Calculated properties

According to HISS, an O vacancy near the interface of monoclinic HfO2(001) on amorphous SiO2 (0.8 Å into the monoclinic HfO2 from interface 2, total charge 0, reaction: among the atoms of the O vacancy + H2, a step that forms Hf-H) (remark: one path at one site in one model; a more direct path may be much lower; a doubtful saddle; no saddle lies above both ends; not checked against measurements) has an Ea,rev of 1.73 eV.
According to HSE06 hybrid DFT, the V_Ga(H)_2 defect near the interface of an Al₂O₃ overlayer on GaN(0001) (3.4 Å deep in GaN, interface 1, Ga-face (0001) GaN/Al₂O₃) (remark: one site in one model; not checked against measurements) has a total binding energy with respect to 2 isolated H atoms (positive = stable), with the charge state held at 0 of 9.77 eV, a total binding energy with respect to 2 isolated H atoms (positive = stable), with the charge state held at -1 of 10.24 eV and an Eb(2 H), free-atom reference, positive if bound, EF at EC(GaN) of 7.24 eV.